Calculated properties

[r2SCAN meta-GGA] thallium strontium vanadium oxide TlSrVO4 [P2_12_12_1, No. 19]: shear modulus = 32 GPa, E-modulus = 82 GPa
[HSE06+D3] BiGeTe3 [P-31m]: computed energy band gap = 0.29 eV
[r2SCAN meta-GGA] CrRuP [Pnma]: density = 7.63 g/cm³, ΔE vs. competing phases = -143 meV atom⁻¹, cohesive energy = 5.02 eV per atom
[r2SCAN meta-GGA] iron platinum selenide FePt15Se16 [Fmm2, No. 42] (remark: the magnetic order is undecided): net spin moment = 0.12 Bohr magnetons per atom
[r2SCAN meta-GGA] Cu2CdSiSe2S2 [C2], (100) surface: surface energy γ = 0.33 J/m2
[DD-r2SCANH with spin-orbit coupling] silver tungsten oxide Ag2W2O7 [P-1, No. 2]: computed energy band gap = 3.42 eV
[r2SCAN+U ΔSCF, scaled to measurement] davemaoite (CaSiO3) [Pm-3m, No. 221]: estimated position of the lowest-energy 4f–5d absorption of trivalent cerium = 4.36 eV
[r2SCAN+rVV10] Nd-Fe-Ru compound NdFeRu [Imma, No. 74], (013) surface: electron work function = 3.35 eV
[HSE06+D3] calcium bismuth sulfide CaBi2S4 [R-3m, No. 166]: cell volume per atom = 24.1 Å³/atom
[r2SCAN meta-GGA] NiCdIn4 [I4/mcm], (114) surface, no spin: surface energy γ = 0.60 J/m2
[TDDFT on the F centre (PBE0, in an embedded cluster)] Na3SI [Pnma]: TDDFT mean energy of the F-centre absorption band = 2.08 eV, lowest F-center absorption energy (TDDFT) = 2.023 eV, TD-DFT splitting of the F-centre absorption band = 0.09 eV
[G0W0 with spin-orbit coupling] In2Si2O7 [Fd-3m]: computed energy band gap = 4.35 eV
[r2SCAN+rVV10] AgCu2PTe4 [I-42m], (111) surface: surface energy γ = 0.47 J/m2
[r2SCAN meta-GGA] Zr-Pd-Cu compound ZrPd2Cu [Pmmn, No. 59], (012) surface: surface energy γ = 1.88 J/m2
[HSE06 hybrid DFT] MgSbF5 [Pnma, No. 62]: computed energy band gap = 5.96 eV
[r2SCAN+rVV10] magnesium zinc selenide MgZn2Se3 [Cc, No. 9], (33-1) surface: surface energy γ = 0.57 J/m2
[r2SCAN+U] Ca8La8Mn7Fe8TiO48 [P1]: maximum on-site magnetic moment = 3.93 μB, saturation magnetisation μ_0M_s = 0.78 T, energy of the lowest non-ferromagnetic order relative to the ferromagnetic state = 5 meV per magnetic atom
[r2SCAN meta-GGA] Pd-Bi compound Pd5Bi2 [C2/m, No. 12]: shear modulus = 29 GPa, E-modulus = 80 GPa
[r2SCAN meta-GGA] magnesium indium gallium telluride MgInGaTe4 [I-4, No. 82]: net spin moment = 0.00 Bohr magnetons per atom
[r2SCAN meta-GGA] silver zinc gallium sulfide AgZn2GaS4 [I-42m, No. 121]: compression modulus = 74 GPa
[r2SCAN meta-GGA] Ge4SeS3 [P-1, No. 2]: shear modulus = 18 GPa, E-modulus = 42 GPa
[RPBE] Li-Tb-Sn compound Li4Tb3Sn4 [Immm, No. 71], (011) surface: RPBE molecular adsorption energy of NH3 = -0.79 eV
[r2SCAN, against HSE06's band edges] MgGaAlO4 [P4122], Al on Ga's site: position of the defect's donor level below E_CBM = 4.75 eV, depth of the defect's deepest level from the nearer band edge = 0.85 eV
[HSE06 hybrid DFT] RuSbS [P21/c]: computed direct gap E_g^dir = 1.72 eV, computed E_g (with SOC) = 1.49 eV